When Ni<sub>2</sub>Rh<sub>2</sub>Zn in C2/m is calculated with r2SCAN, the colour CIELAB (L*) is 86, the colour CIELAB (a*) is 0.00, the colour CIELAB (b*) is 3 and the colour CIELAB (C*) is 3.

We ran r2SCAN on Pt<sub>6</sub>ZnBi in P4/mmm and found that its colour CIELAB (L*) is 83, its colour CIELAB (a*) is 1, its colour CIELAB (b*) is -2 and its colour CIELAB (C*) is 3.

When Zr<sub>2</sub>Au<sub>2</sub>In in P4/mbm is calculated with r2SCAN, the colour CIELAB (L*) is 78, the colour CIELAB (a*) is -1, the colour CIELAB (b*) is 1 and the colour CIELAB (C*) is 1.

We ran r2SCAN on PbBi<sub>2</sub>O<sub>6</sub> in P4<sub>2</sub>/mnm and found that its colour CIELAB (L*) is 46, its colour CIELAB (a*) is -2, its colour CIELAB (b*) is -6 and its colour CIELAB (C*) is 6.